| compound | symmetry | case | functional | remark | result |
|---|---|---|---|---|---|
| 3C-SiC | F-43m | Mo on C's site, charge +2, Mo relaxed off the site | GGA-PBEsol | from a small supercell, whose images affect the defect strongly | on-site force constant of Mo along the softest direction 15.2 eV/Å²; intermediate principal value of the onsite force-constant tensor Φ_ii of the molybdenum atom 31.0 eV/Å²; on-site force constant of Mo along the stiffest direction 31.0 eV/Å² |
| gallium arsenide GaAs | - | Mo dopant on a Ga site, q = +1, spin state 2S = 2 | r²SCAN | - | Mo self-force constant (same in all directions) 14.7 eV/Å² |